Computed values

| Compound | Space group | System | Theory | Remark | Result |
|---|---|---|---|---|---|
| Zr4PtGa | P4/mcc | (101) surface, 8.4 Å film | hybrid DFT (HSE06) | doubtful: it includes the strain energy of another functional's geometry | surface energy 1.77 J m⁻² |
| monoclinic CoNi2Cu5 | Pm, #6 | neutral Ni-on-Co antisite defect (Ni(Co)), vs. pure elements, 32 atoms/cell | r²SCAN+rVV10 | doubtful: it includes the strain energy of another functional's geometry | formation energy E_f -0.12 eV |
| CoPtCu5 | Cm | - | hybrid DFT (HSE06) | - | calculated band gap E_g 0.00 eV |
| La2RhZn3 | Pmm2 | Pt substituting for Rh, 1 in 4 | DFT (r2SCAN) | - | electronic DOS in a window of about ±0.4 eV centered on the Fermi energy 0.714 states/eV per atom |
| rhombohedral Sb4SSeTe4 | R3m, #160 | neutral S-on-Se antisite defect (S(Se)), 40-atom host supercell | HISS | - | calculated widest gap in the density of states around E_F 0.271 eV; calculated gap between the highest occupied and lowest unoccupied levels 0.271 eV |
| trigonal HfI3 | P-31m, #162 | neutral I interstitial (I(i)), I-rich limit, 24-atom supercell | PET-OMAD-S+D3(BJ) (machine-learned potential) | - | formation energy E_f 1.21 eV |
| VRu3Te6 | R-3 | - | DFT (r2SCAN) | - | E_f -0.27 eV per atom |
| Fe2Pt4Ni3 | C2/m | - | BEEF-vdW | doubtful: it includes the strain energy of another functional's geometry | E_f -0.14 eV per atom |
| Cd2HgTe3 | Pmn21 | - | DFT (LDA) | - | calculated band gap E_g 0.00 eV |
| cubic TiNbMnRu | F-43m, #216 | - | r²SCAN+rVV10 | - | V/N 14.3 A^3/atom |
| SnGe12Si3 | Pm | Al substituting for Ge (site 9 of 12), 1 in 24 | DFT (r2SCAN) | - | energy of substitution 0.36 eV |
| monoclinic La2S3 | C2/m, #12 | neutral S interstitial (S(i)), La-rich limit, 30-atom supercell | hybrid DFT (HSE06) | doubtful: it includes the strain energy of another functional's geometry | formation energy E_f 4.20 eV |